Computed values

α-PbO2-type tin(IV) oxide (100) (space group Pbcn), 9.5 Å thick / PBE / ionization potential: 7.74 eV; vs observed: SnO2 (P42/mnm): ionisation energy = 7.9 eV (valence band maximum relative to vacuum)
magnesium monoxide (MgO), film, in (001) orientation,, thickness of about 10 Å, with substitution of the outermost Mg by Ge / PBEsol / ionization potential: 5.07 eV
sodium zinc antimonide (NaZnSb), film, in (100) orientation,, thickness of about 9 Å, with substitution of the outermost Zn by Sn / PBE / ionization potential: 3.66 eV
cadmium(II) selenide (CdSe), film, in (110) orientation,, thickness of about 9 Å, with substitution of the outermost Se by Te / LDA / ionization potential: 5.44 eV